Simulation summary

Compound, Symmetry, Method, Energy of mixing from Rb4KNaAs2 and Cs4KNaAs2 in the P-6m2 structure [meV/atom]
trigonal ordered Cs1.5Rb0.5K0.5Na0.5As, P3m1, DFT-r2SCAN, 3.297